Computed values

CuSeS in Pmn2_1, no. 31 was studied in PBE+D3(BJ), where its DOS within ~0.4 eV of EF equals 0.466 states/eV per atom.